According to HSE, Ba3La (space group #65) has a calculated band-gap energy of 0.00 eV.